{"formula": "slab model of the orthorhombic Pca21 ZrO2 (010) surface (free-standing, 6 cation layers)", "case": "polar axis [001], bare (2×1) slab, 1 Sr on Zr sites and 1 oxygen vacancy per 54 Å², dopants in the 2nd cation layer", "xc": "one-shot HSE06 on r2SCAN+rVV10 orbitals and geometries", "remark": "the same calculation in r2SCAN+rVV10 missed its lab check; includes a rearrangement of a face with the dopants in the middle", "Sr dopant segregation energy from the center of the film (negative favors segregation) [eV per Sr]": 0.159}
{"formula": "the gas-phase protolysis IrCl3 + H2O2 → Ir(OOH)Cl2 + HCl", "xc": "CCSD(T)//ωB97X-D3(BJ)", "remark": "the same calculation in ωB97M-V missed its lab check on activation energies; the saddle lies below the separated products; strong spin-orbit coupling is left out; its basis overbinds saddles with such heavy atoms, so the barrier is probably too low", "activation enthalpy ΔH‡ at 298 K for the triplet pathway from isolated reactants [kJ/mol]": -15.0}
{"formula": "gallium aluminum phosphide (Ga3AlP4)", "sg": "P-43m", "case": "Pb_Ga defect, chemically ordered alloy", "xc": "r2SCAN", "number of unpaired spins in charge state +1": 0.0, "number of unpaired spins in charge state 0": 1, "number of unpaired spins in charge state -1": 0.0, "local magnetic moment on the Pb atom in charge state 0, within its PAW sphere [Bohr magnetons]": 0.10}
{"formula": "monoclinic HfO2", "sg": "P21/c", "case": "C on O's site next to Nb on Hf's site, charge -1, on the O site with 4 Hf at 2.14 to 2.25 Å, atom: C with 1 Nb at 1.92 Å and 3 Hf at 2.20 to 2.25 Å, part of the defect", "xc": "PBEsol ΔSCF on r2SCAN geometries", "remark": "such values missed their lab check", "C 1s binding energy minus that of interstitial carbon in charge state +4 [eV]": -10.70}
{"formula": "amorphous Al2O3 with no adsorbates or capping groups", "case": "etch step CF3I(g) → CF3 (on 1 O) + I (on 1 Al), with the surface's O-Al and O-Al formed, and O-Al parted (CF3I breaking its C-I bond), 1.11 nm² supercell", "xc": "RPBE//r2SCAN+rVV10", "remark": "not checked against measurements; one patch of a glass that a learned potential made", "E_ads = E(surface + reactant) − E(surface) − E(reactant) [eV]": -0.06, "product energy relative to the separated reactants [eV]": -0.81}
{"formula": "W substituting for Ru at the RuAl(110)/N-terminated TiN(111) coincidence interface", "case": "solute occupying the most compressed Ru site, one per 1.64 nm², surface cells matched 13:21, rotated by 11.3°, TiN strained 1.7% and -1.2%", "xc": "r2SCAN", "remark": "not checked against measurements; an idealized interface, with no sites tried inside the TiN", "E_seg relative to a substitutional site in bulk RuAl (negative if bound) [eV]": -0.74}
{"formula": "a-InGaZnO4 at a low density of 5.53 g/cm³", "case": "Ga atom (neighbours O at 1.84, 1.84, 1.84 and 1.85 Å; nearest metal Zn at 2.98 Å; 3.2 Å from the defect) at interstitial H (charge +1; as a hydroxyl; nearest metals In at 2.7 Å, In at 2.8 Å, In at 3.0 Å, Ga at 3.2 Å and Ga at 3.3 Å)", "xc": "r2SCAN", "remark": "such values missed their lab check; a learned potential made the glass; includes a lasting rearrangement of the glass; the sign means little, as η is near 1", "C_Q(⁷¹Ga) [MHz]": 13.5, "EFG tensor asymmetry": 0.92}
{"formula": "C replacing O, with added H, close to the interface of the a-SiO2/a-InGaZnO4 heterostructure, model no. 2", "case": "at a depth of 1.9 Å in amorphous InGaZnO4 from interface 1", "xc": "HISS", "remark": "one site in one model; includes a wider rearrangement of the stack; an unsure charge correction; its depth differs with its charge; not checked against measurements", "binding energy E_b referenced to an isolated H atom, positive for a bound state, for the Fermi level at the conduction band minimum of amorphous InGaZnO4 [eV]": 3.84}
{"formula": "O-covered Ir(111) (0.25 ML, fcc sites, 2×2)", "case": "C atom (bonded to 2 H and 2 C) of intact adsorbed CpH, at a coverage of 0.98/nm²", "xc": "RPBE ΔSCF on r2SCAN+rVV10 geometries", "remark": "not checked against measurements; a bond of the surface opens", "core-level C 1s binding-energy shift (relative to C bonded to 2 H and 2 C in gaseous CpH, after adding the adsorbate-free surface's work function) [eV]": -1.22}
{"formula": "shorted FeCAP made of (001)-oriented Pca21 Hf0.5Zr0.5O2 and W(110) electrodes", "case": "up-polarized monodomain film of 8 cation planes, chemically ordered, abrupt contacts, mismatch taken up by straining the bcc W, cubic fluorite as the zero of P, top contact with a complete Y layer replacing the outermost cations and 1/2 O missing per cation replaced", "xc": "r2SCAN+rVV10", "remark": "not checked against measurements", "out-of-plane electric field E_film (negative if opposed to the polarization P) [MV/cm]": -2.0}
{"formula": "OH-terminated m-ZrO2(-111) (4.5 bridging OH nm⁻²)", "case": "N atom (in C6H17HfN2O; bonded to 2 C and Hf, and to Zr of the surface) of the adsorbed product of the step O-Hf(NEtMe)3* + H2O → O-Hf(NEtMe)2(OH)* + HNEtMe (earlier: Hf(NEtMe)4 binds at O-H and loses NEtMe as HNEtMe), at a coverage of 0.75/nm²", "xc": "HSE06 ΔSCF on r2SCAN+rVV10 geometries", "remark": "not checked against measurements; the product may have lower forms", "N 1s BE shift with respect to N attached to 2 C and one Hf in gas-phase tetrakis(ethylmethylamino)hafnium [eV]": -0.22}
{"formula": "reactant complex of the gas-phase protolysis MoCp2Cl2 + N2H4 → Mo(NH2NH)Cp2Cl + HCl", "case": "S = 0", "xc": "PW6B95-D3(BJ)//ωB97X-D3(BJ)", "remark": "not checked against measurements", "enthalpy change from the free reactants at 298 K [kJ/mol]": -34.3}